Simulation summary

| compound | system | theory | remark | static electronic polarizability (αxx + αyy + αzz)/3 [Å³] |
|---|---|---|---|---|
| gaseous MoO(Me-amd) | name: (N,N'-dimethylacetamidinato)oxomolybdenum | ωB97M-V without VV10//ωB97X-D3(BJ) | not checked against measurements | 17.0 |
| gaseous Ru(NH3) | name: ammineruthenium | ωB97M-V without VV10//ωB97X-D3(BJ) | not checked against measurements; a ground state's spin is unsure | 16.2 |
| gaseous Sb(SiMe3)2 | name: bis(trimethylsilyl)antimony | ωB97M-V without VV10//ωB97X-D3(BJ) | not checked against measurements | 26.7 |
| gaseous mmp | name: 1-methoxy-2-methyl-2-propoxyl radical | ωB97M-V without VV10//ωB97X-D3(BJ) | not checked against measurements | 11.2 |
| gaseous Ru(C2H4) | name: (ethylene)ruthenium | ωB97M-V without VV10//ωB97X-D3(BJ) | not checked against measurements | 9.86 |
| gaseous MnBr | name: manganese monobromide | ωB97M-V without VV10//ωB97X-D3(BJ) | not checked against measurements | 10.3 |
| gaseous Nb(NtBu)(OH)3 | name: (tert-butylimido)trihydroxoniobium | ωB97M-V without VV10//ωB97X-D3(BJ) | not checked against measurements | 16.8 |
| gaseous MoHF | name: fluorohydridomolybdenum | ωB97M-V without VV10//ωB97X-D3(BJ) | not checked against measurements | 7.44 |
| gaseous RuF3 | name: ruthenium trifluoride | ωB97M-V without VV10//ωB97X-D3(BJ) | not checked against measurements | 5.25 |
| gaseous ZnEt(SH) | name: ethyl(sulfanyl)zinc | ωB97M-V without VV10//ωB97X-D3(BJ) | not checked against measurements | 11.1 |
| gaseous GeBrI3 | name: bromotriiodogermane | ωB97M-V without VV10//ωB97X-D3(BJ) | not checked against measurements | 23.7 |
| gaseous AlF3(py) | name: trifluoro(pyridine)aluminium | ωB97M-V without VV10//ωB97X-D3(BJ) | not checked against measurements | 12.3 |
| gaseous RuMe(CO)2 | name: dicarbonyl(methyl)ruthenium | ωB97M-V without VV10//ωB97X-D3(BJ) | not checked against measurements | 12.2 |
| gaseous MnOBr2 | name: dibromooxomanganese | ωB97M-V without VV10//ωB97X-D3(BJ) | not checked against measurements | 12.0 |
| gaseous ZnMe(NCO) | name: (isocyanato)(methyl)zinc | ωB97M-V without VV10//ωB97X-D3(BJ) | not checked against measurements | 8.63 |
| gaseous ZrO | name: zirconium monoxide | ωB97M-V without VV10//ωB97X-D3(BJ) | not checked against measurements; a ground state's spin is unsure; spin-contaminated | 14.7 |
| gaseous IrCl2(NH2) | name: amidodichloroiridium | ωB97M-V without VV10//ωB97X-D3(BJ) | not checked against measurements | 11.8 |
| gaseous ReOCl2 | name: dichlorooxorhenium | ωB97M-V without VV10//ωB97X-D3(BJ) | not checked against measurements | 10.5 |
| gaseous GeHCl2 | name: dichlorogermyl radical | ωB97M-V without VV10//ωB97X-D3(BJ) | not checked against measurements | 9.16 |
| gaseous CoCl(OH) | name: chloro(hydroxo)cobalt | ωB97M-V without VV10//ωB97X-D3(BJ) | not checked against measurements | 6.82 |
| gaseous SiHI2 | name: diiodosilyl radical | ωB97M-V without VV10//ωB97X-D3(BJ) | not checked against measurements | 15.2 |
| gaseous NbO(OH) | name: hydroxooxoniobium | ωB97M-V without VV10//ωB97X-D3(BJ) | not checked against measurements | 10.2 |
| gaseous SeCl(NMe2) | name: chloro(dimethylamido)selenium | ωB97M-V without VV10//ωB97X-D3(BJ) | not checked against measurements | 11.7 |
| gaseous AlMe2(NHMe) | name: dimethyl(methylamido)aluminium | ωB97M-V without VV10//ωB97X-D3(BJ) | not checked against measurements | 11.1 |
| gaseous AlOF2 | name: difluorooxoaluminium | ωB97M-V without VV10//ωB97X-D3(BJ) | not checked against measurements | 3.56 |
| gaseous MnCl | name: manganese monochloride | ωB97M-V without VV10//ωB97X-D3(BJ) | not checked against measurements | 9.06 |
| gaseous GeClBr2 | name: dibromochlorogermyl radical | ωB97M-V without VV10//ωB97X-D3(BJ) | not checked against measurements | 13.7 |
| gaseous AgCp | name: (cyclopentadienyl)silver | ωB97M-V without VV10//ωB97X-D3(BJ) | not checked against measurements | 13.5 |
| gaseous AgCl(CNMe) | name: chloro(methyl isocyanide)silver | ωB97M-V without VV10//ωB97X-D3(BJ) | not checked against measurements | 11.4 |
| gaseous TaCl4(NC4H8) | name: tetrachloro(pyrrolidino)tantalum | ωB97M-V without VV10//ωB97X-D3(BJ) | not checked against measurements | 23.2 |
| gaseous InH3(OMe2) | name: (dimethyl ether)trihydridoindium | ωB97M-V without VV10//ωB97X-D3(BJ) | not checked against measurements | 11.0 |
| gaseous RuO(OH) | name: hydroxooxoruthenium | ωB97M-V without VV10//ωB97X-D3(BJ) | not checked against measurements; a ground state's spin is unsure | 6.70 |